Calculated properties

HgIn(01-12) (R-3m) grown on Rb2S(111) (Fm-3m)
functional: r²SCAN+rVV10
d_min (film–substrate): 2.62 angstrom
interface dipole potential step ΔV: 2.56 eV

GeO2(100) (P42/mnm) with a LiI(100) (Fm-3m) overlayer
functional: r²SCAN+rVV10 with HSE06 band edges
barrier height for holes going from the film to the substrate: 2.60 eV
barrier height for electrons going from the substrate to the film: 3.82 eV

Ag(111)/Y2Si2O7(111) (thortveitite type)
functional: r²SCAN+rVV10
interfacial spacing d: 2.27 angstrom

GaAs(111)B (F-43m) with an Ag3PSe4(010) (Pmn21) overlayer
functional: r²SCAN+rVV10 with HSE06 band edges
barrier height for holes going from the film to the substrate: -0.310 eV
barrier height for electrons going from the substrate to the film: -0.288 eV

a-HfSiO4 with an AuZr overlayer
functional: r2SCAN
remark: a learned potential made the glass
Φ_m,vac (separated metal slab): 3.51 eV
unrelaxed work of adhesion: 1.85 J m⁻²

Zr2Si(101) (I4/mcm) grown on BaPd(010) (Cmcm)
functional: r²SCAN+rVV10
separation work: 1.49 J m⁻²
d_min (film–substrate): 2.43 angstrom
contact potential: 1.17 eV

CaO(100) (Fm-3m) grown on MgSiN2(100) (Pna21)
functional: r²SCAN+rVV10
separation work: 1.53 J m⁻²
d_min (film–substrate): 1.72 angstrom
interface dipole potential step ΔV: -2.65 eV

P-3m1 HfS2(0001) on Fm-3m Cs2PtCl6(111)
functional: r²SCAN+rVV10 with HSE06 band edges
barrier height for holes going from the film to the substrate: 0.682 eV
barrier height for electrons going from the substrate to the film: -0.626 eV

Fm-3m YSe(100) on F-43m InP(110)
functional: r²SCAN+rVV10
d_min (film–substrate): 2.78 angstrom
interface dipole potential step ΔV: -1.98 eV

Ca2PI(10-14) (R-3m) grown on MgO(100) (Fm-3m)
functional: r²SCAN+rVV10
separation work: 0.525 J m⁻²
d_min (film–substrate): 2.46 angstrom
interface dipole potential step ΔV: 0.869 eV

Au(001) on SrO-ended SrTiO3(001) (cubic perovskite structure)
functional: r²SCAN+rVV10
remark: this method failed a lab check: a work of adhesion's change between two substrates
ideal work of separation (W_sep): 0.810 J m⁻²
interfacial work of adhesion (bounded above by 2γ of the metal): 0.811 J m⁻²
Young contact angle θ_Y: 115 degrees

V3Si/Si(100) Schottky junction
functional: r2SCAN
specific interface energy γ_i: 1.24 J m⁻²

Fm-3m Cu(110) on P-3m1 Ge2As2Te5(0001)
functional: r²SCAN+rVV10 with HSE06 band edges
remark: this method failed a lab check: a barrier's change between two metals on one substrate
n-SBH: -0.0620 eV
p-SBH: 0.514 eV

AgCoO2(10-14) (P63/mmc) with a Si3N4(10-10) (P31c) overlayer
functional: r²SCAN+rVV10 with HSE06 band edges
barrier height for holes going from the film to the substrate: 0.0954 eV
barrier height for electrons going from the substrate to the film: 3.44 eV

SnS2(0001) (P-3m1) with a GaP(111)B (F-43m) overlayer
functional: r²SCAN+rVV10 with HSE06 band edges
barrier height for holes going from the film to the substrate: 1.60 eV
barrier height for electrons going from the substrate to the film: 1.53 eV

CaCO3(10-14) (R-3c) grown on KO(111) (Cmce)
functional: r²SCAN+rVV10
separation work: 0.537 J m⁻²
d_min (film–substrate): 2.33 angstrom
interface dipole potential step ΔV: 1.79 eV